Calculated properties

| Compound | Case | Functional | d(C–H) at the transition state for the bond being cleaved [angstrom] | TS imaginary mode frequency with a frozen slab (absolute value) [cm^-1] | Total net Bader charge of the adsorbed species in the TS geometry [e] | ZPE correction to the forward barrier [eV] |
|---|---|---|---|---|---|---|
| the reaction Ru(C6H6)(chd)* → Ru(cyclo[CCHCHCHCHCH])(chd)* + H* on Ru(0001) precovered with 7.5 H per nm² | 1.59 nm² cell, chd: 1,3-cyclohexadiene | rev-vdW-DF2 | 1.55 | 826 | -0.13 | -0.15 |